First-principles data

Formula, Space group, System, Theory, Calculated band-gap energy [eV]
ordered Mg₀.₅Zn₀.₅HfO₃, R3, -2.4% isotropic strain within the (0001) plane, HSE06@PBE, 6.66